Calculated properties

Zr2Sn2S7Se (Pm), sheet, 1 layer
functional: HSE06+D3
cleavage energy: 0.22 J/m2

Ba2VSe3S (P21)
functional: r2SCAN
average nearest-neighbor distance for sulfur atoms: 2.174 angstrom
average nearest-neighbor distance for selenium atoms: 2.343 angstrom

chalcopyrite CuGaSe2, Ti_Ga, 1 in every 8 substituted
functional: DD-PBE0
theoretical largest Eg near the Fermi energy: 0.862 eV
theoretical gap between the highest occupied and lowest unoccupied levels: 0.862 eV
total spin moment per cell: 0.999 μB
largest local spin magnetic moment μ_spin: 0.844 μB
experiment: undoped CuGaSe2 (chalcopyrite, I-42d): band gap 1.68 eV

BaLa2O4 (Cmcm), neutral Ba interstitial, 28-atom cell, from the pure elements
functional: r2SCAN
defect formation enthalpy ΔHf: 5.23 eV

monoclinic Br4 I4 La3 Sc1 (Cm)
functional: r2SCAN+D3(BJ)
density of states N(E) averaged over approximately EF ± 0.4 eV: 0.685 states/eV per atom
arithmetic mean of the Voigt and Reuss shear moduli: 8.20 GPa
Young's modulus E in the Hill approximation: 20.88 GPa
alloy formation enthalpy from the P21/m parent compounds ScIBr and LaIBr: 8.335 meV per atom
Hill-averaged Poisson ratio: 0.273

LaYSbBi (R3m)
functional: SevenNet-l3i5 (machine-learned potential)
bulk modulus K: 52 GPa

orthorhombic ordered MoS0.5Se1.5 (Pmc2_1), 2D form, thickness of 2 layers
functional: HSE06+D3
theoretical energy band gap: 1.73 eV

rhombohedral Ba2 La1 O6 Ta1 (R-3), Ce_Ba, 25% Ce-doped
functional: TASK
total spin moment per cell: 2.006 μB
largest local spin magnetic moment μ_spin: 1.236 μB